Q: What does AM05 give for nitrogen substituting for oxygen (6-fold site) in Rb$_{2}$LaNb$_{2}$O$_{7}$Cl in P4/mmm, #123 (N doping level: 14.3%)?
A: The total spin magnetic moment of the cell is 1 μB.

Task: estimate the mBEEF result for vanadium substituting for chromium in Ag$_{2}$Cr$_{2}$O$_{7}$ (disilver dichromate) in C2/m, #12 (1 in every 6 substituted) (remark: doubtful: the moment doesn't fit the electron count, so bands are partly filled on this k-mesh).
Answer: total spin magnetic moment of the cell 0.597 μB and highest spin magnetic moment among all atomic sites 0.148 μB

Q: What does r²SCAN give for aluminum substituting for silicon in Cs$_{2}$SiF$_{6}$ (cesium silicofluoride) in Fm$\bar{3}$m, #225 (1 in every 4 substituted)?
A: The total spin magnetic moment of the cell is 1 μB and the highest spin magnetic moment among all atomic sites is 0.146 μB.

Q: What does TASK give for Fe substituting for Tc in LiCa2TcH6 in Fm-3m (1 in 4)?
A: The total spin magnetic moment of the cell is 1.002 μB and the highest spin magnetic moment among all atomic sites is 0.966 μB.